Simulation summary

r2SCAN+rVV10 with HSE06 band edges predicts that a CaMg2Bi2 (0001) (P-3m1)/MoTe2 (0001) (P63/mmc) heterostructure has a VBM of CaMg2Bi2 relative to MoTe2 of 1.62 eV and a CBM of CaMg2Bi2 relative to MoTe2 of 0.978 eV.
r2SCAN+rVV10 predicts that Si (111) (Fd-3m) on top of Mg2Ge (111) (Fm-3m) has a smallest cross-interface atomic separation of 2.60 Å.
r2SCAN+rVV10 predicts that KInTe2 (110) (I4/mcm) on top of Tl2O (0001) (R-3m) has a work of separation of 0.238 J/m2, a smallest cross-interface atomic separation of 3.65 Å and an interface dipole barrier of -0.627 eV.
r2SCAN+rVV10 gives Zr5Ge3 (0001) (P63/mcm) on top of Al2O3 (0001) (R-3c) (remark: this method failed a lab check: work of separation) a work of separation of 2.71 J/m2.